{"compound": "α-quartz GeO2", "system": "substitutional Hf on the Ge site next to substitutional Hf on the Ge site (HfGe–HfGe), q = +1, S = 1/2, approximately C1 symmetry", "method": "PBEsol on HSE06 geometries", "remark": "a lower, rearranged state exists", "spin population summed over all Ge atoms [electrons]": 0.00, "spin population summed over all Hf atoms [electrons]": -0.02, "spin population summed over all O atoms [electrons]": 1.03}